First-principles data

Compound, System, Theory, Remark, "Minimum segregation energy over all sites, relative to an interstitial site in bulk Au (negative if bound) [eV]"
H at the Σ5 (310)[001] symmetric tilt grain boundary in fcc Au, one solute atom per 0.54 nm², r2SCAN, this method missed its lab check, -0.38